DFT results

Within DFT (r2SCAN), Mo2GaC (space group P-6m2) is found to have a V/N of 13.0 Å3/atom.
Within DFT (r2SCAN), MoPtO4 (space group I41md) is found to have a formation energy of -1.29 eV atom⁻¹.
ZrZnAl2 (space group P4/mmm) was studied in PET-OMat-S (machine-learned potential) (remark: without LO-TO splitting), where its highest Γ-point phonon frequency equals 318 cm-1.
Within DFT (r2SCAN), SrCuO2 (space group Cmcm) (at 7.5 GPa) is found to have a maximum first-shell bond length around strontium of 2.591 Å and a volume change of -6.899 %.
SrCu2O3 (space group Cmmm) was studied in DFT (LDA), where its density of states within about 0.4 eV of the Fermi energy equals 0.295 states/eV per atom.
Within PET-OMAD-S (machine-learned potential), B2NP (space group P3m1) (+2% biaxial strain in the (10-10) plane) is found to have a V/N of 8.9 Å3/atom.
Ti3Zn2Ga (space group P4/mmm) (ε_biax = -0.75% in the (001) plane) was studied in DFT (PBEsol), where its V/N equals 14.8 Å3/atom.
Within DFT (PBEsol), triclinic CaGe2O5 (ε_biax = +2% in the (100) plane) (remark: doubtful: two programs disagree under PBEsol) is found to have a strain energy E_s of 7.820 meV/atom.